According to HSE06 on r2SCAN geometries, an O atom (bonded to 2 In and 1 Ga; 3.99 Å from the defect) at interstitial H (charge -1; as H on metal; nearest metals Ga at 1.5 Å, Ga at 2.5 Å, Ga at 2.6 Å, Zn at 3.2 Å and Ga at 3.4 Å) in low-density amorphous InGaZnO₄ (5.53 g/cm³) (remark: such values missed their lab check; a learned potential made the glass; usually not the lowest form at this charge; includes a lasting rearrangement of the glass) has an oxygen-17 quadrupolar coupling C_Q of 4.06 MHz.